Simulation summary

DFT (r2SCAN) gives NaPr$_3$Ge$_4$O$_{13}$ in P-1 a lattice thermal conductivity in its best direction at 300 K by the Boltzmann equation in r2SCAN of 2.07 W/(m K).

DFT (r2SCAN) predicts that Nb$_3$Co$_2$Si in Fd-3m has an energy of formation of -0.34 eV/atom.

r²SCAN, for the best-conducting or the mean polarisation gives Mg$_2$Pd$_6$P in Immm (remark: above a zero of ε1 at 6.12 eV that is too damped to count) an energy of the lowest plasmon for the best-conducting or the mean polarisation of 16.52 eV.

time-dependent r²SCAN gives Y$_3$U$_2$Ru$_4$ in I4/mmm a main peak of electron energy loss by TDDFT of 34.8 eV.

hybrid DFT (HSE06) gives Bi$_3$Al$_5$O$_{12}$ in Ia-3d a calculated band gap of 4.36 eV.

r²SCAN+rVV10 predicts that SrRhAl4 in Pmma has a density of 4.22 g/cm³, an energy above competing phases of 8 meV/atom, a cohesive energy of 4.38 eV/atom and a states at Fermi level of 0.28 per eV per atom.

DFT (r2SCAN) gives Sr2Ag2NiO2Se2 in I4/mmm a bulk modulus of 76 GPa.

DFT (r2SCAN) gives Ga$_2$AlN$_3$ in Cmc2$_1$ a mean electron mass of 0.25 m_e.

DFT (r2SCAN) gives B3 BeTe a lattice thermal conductivity along a at 300 K by the Boltzmann equation in r2SCAN of 77.26 W/(m K), a lattice thermal conductivity along b at 300 K by the Boltzmann equation in r2SCAN of 77.26 W/(m K), a lattice thermal conductivity along c at 300 K by the Boltzmann equation in r2SCAN of 77.26 W/(m K), a free path beyond which half of the heat is carried at 300 K by the Boltzmann equation in r2SCAN of 162.7 nm, a mean lattice thermal conductivity with one isotope of each element at 300 K by the Boltzmann equation in r2SCAN of 153.05 W/(m K) and a share of the heat-carrying phonons' scattering that is by four-phonon collisions at 300 K by the Boltzmann equation in r2SCAN of 10.1 %.

DFT (r2SCAN) gives Fe$_8$Ni in I4/mmm a density of 8.02 g/cm³, an energy above competing phases of -3 meV/atom, a cohesive energy of 4.71 eV/atom and a states at Fermi level of 0.41 per eV per atom.

DFT (r2SCAN) predicts that Na2Tl4Pb3 in C2/m has a net moment of 0.00 μB/atom.

hybrid DFT (HSE06) gives K$_6$CoSe$_4$ in P6$_3$mc a calculated band gap of 2.63 eV.

BSE on r²SCAN gives RbCuO2 in Cmcm a linear dichroism of the O K edge of 5.34 Mb and a depth of the O K edge's first peak under the conduction band by the Bethe-Salpeter equation of 2.4 eV.

a photodiode's simulation (drift-diffusion, with HSE06's gap and AMSET on r²SCAN's bands) predicts that GeTe$_2$ in P2$_1$/c has a photodiode bandwidth of 1.31 GHz, a bandwidth-efficiency product of 1.31 GHz, a saturation current density of 60.8 A/cm² and a quantum efficiency at 355 nm of 100 %.

hybrid DFT (HSE06) gives Ti$_2$SnO$_6$ in P4$_2$/mnm a calculated least direct gap of 3.27 eV.

hybrid DFT (HSE06) gives BiScSe$_2$ in R-3m a calculated band gap of 0.00 eV.

r²SCAN+DMFT at 600 K with a fixed double counting, paramagnetic, from the conductivity under 0.5 eV predicts that Fe3InGe2 in P6/mmm has a plasma energy of the conductivity under 0.5 eV by DMFT of 3.89 eV.

DFT (PBEsol) predicts that the (01-18) surface plane of ordered Zr$_{0.75}$Ti$_{0.25}$N in R-3m has a surface energy of 1.54 J/m2.

DFT (r2SCAN) gives Rh$_5$B$_2$ in C2/c a shear modulus of 67 GPa and a Young's modulus of 185 GPa.

DFT (r2SCAN) predicts that Y$_3$Ir$_3$Zn in Cmcm has a shear modulus of 36 GPa and a Young's modulus of 99 GPa.

G0W0 from r²SCAN (with r²SCAN's spin-orbit coupling added) gives Sr$_2$BiTaO$_6$ in C2/m a calculated least direct gap by G0W0 with spin-orbit coupling of 3.39 eV and a calculated excess of the least direct gap over the band gap by G0W0 with spin-orbit coupling of 0.19 eV.

DFT (r2SCAN) gives BeB2C2 in Pmmn a lattice thermal conductivity in its best direction at 300 K by the Boltzmann equation in r2SCAN of 164.16 W/(m K).

DFT (r2SCAN) predicts that TaVW in P4/nmm has a volume of 15.7 Å³/atom.

DFT (r2SCAN) gives Y$_6$IrCd$_5$ in Immm a net moment of 0.00 μB/atom.

hybrid DFT (HSE06) predicts that LaY3Sc4O12 in Pm has a calculated band gap of 6.14 eV.

DFT (r2SCAN) predicts that the (112) surface plane of BaRhSn$_4$ in Cmcm has a work function of 3.62 eV.

r²SCAN+U gives Fe$_4$Ta$_2$O$_9$ in Cc a calculated least direct gap of 2.48 eV.

Boltzmann equation in r²SCAN predicts that AgMg$_2$GaSe$_4$ in I-42m has a share of the lattice thermal conductivity that is tunnelling between modes at 300 K by the Boltzmann equation in r2SCAN of 3.67 %, a ratio of the best direction's lattice thermal conductivity to the worst's at 300 K by the Boltzmann equation in r2SCAN of 1.07, a lattice thermal conductivity in its worst direction at 300 K by the Boltzmann equation in r2SCAN of 2.44 W/(m K), a mean width of the phonons, as a share of their frequency, at 300 K by the Boltzmann equation in r2SCAN of 1.95 %, a mean lattice thermal conductivity at 300 K by the Boltzmann equation in r2SCAN of 2.56 W/(m K) and a mean lattice thermal conductivity in r2SCAN at 300 K in grains of 20 nm of 0.947 W/(m K).

r²SCAN+rVV10 gives the (10-10) surface plane of Rb$_2$Cd$_2$Si$_2$O$_7$ in P-31m an ionization energy of 3.96 eV.

r²SCAN+rVV10 predicts that CuGeAsTe in R3m has a shear modulus of 21 GPa and a Young's modulus of 58 GPa.

DFT (r2SCAN) gives the (110) surface plane of Nb$_4$Pd$_5$ in I4/mmm a surface energy of 1.88 J/m2.

hybrid DFT (HSE06) gives BaCuTeF in P4/nmm a calculated band gap of 1.89 eV. When it is measured, the band gap is 2.3 eV (P4/nmm, 298 K, bulk).